Y$_{12}$Pd$_6$In [No. 204]; r²SCAN; mean atomic volume: 26.1 Å³/atom
CoNi$_4$ [No. 166]; r²SCAN; mean atomic volume: 10.6 Å³/atom
CaLaSi$_2$ [No. 26]; r²SCAN; mean atomic volume: 24.8 Å³/atom
Ni2PtF8 [C2/m]; r2SCAN+U; mean atomic volume: 11.8 Å³/atom
LaRh2Ga [Pmmn]; r²SCAN; mean atomic volume: 19.4 Å³/atom
CrCoRu$_2$ [No. 123]; r²SCAN; mean atomic volume: 12.8 Å³/atom
YAgCl$_4$ [No. 10]; r2SCAN+rVV10; mean atomic volume: 26.4 Å³/atom
KIF4 [I4/mcm]; r²SCAN; mean atomic volume: 19.0 Å³/atom
RaBr$_2$F$_8$ [No. 82]; r²SCAN; mean atomic volume: 17.8 Å³/atom
CuSbOSe [Pmc21]; r²SCAN; mean atomic volume: 18.6 Å³/atom
Rb$_3$La$_3$PuS$_8$ [No. 166]; r2SCAN+rVV10; mean atomic volume: 31.7 Å³/atom
CaLaIn$_2$ [No. 123]; r²SCAN; mean atomic volume: 30.0 Å³/atom